DFT (r2SCAN) predicts that zincblende MnP has an elastic shear modulus of 6 GPa and an elastic modulus (E) of 17 GPa. DFT (r2SCAN) predicts that ZnWN2 (R3m) has an elastic shear modulus of 115 GPa and an elastic modulus (E) of 305 GPa.